Computed values

Formula, Symmetry, Functional, Remark, Result
VTiLiO4, "Cmcm, orthorhombic", r2SCAN, -, volume 10.7 Å³ per atom
NbInBiTe5, "P1, triclinic", r²SCAN+rVV10, -, density 6.62 g/cm³; energy above competing phases 25 meV/atom; cohesive energy 3.46 eV/atom; states at Fermi level 0.14 per eV per atom
Co6IrPd, Fm-3m, r2SCAN, -, shear modulus 92 GPa; Young's modulus 242 GPa
Ba5Pa3Te12, P-62m, r²SCAN+rVV10, the magnetic order is undecided, net magnetic moment 0.05 μB per atom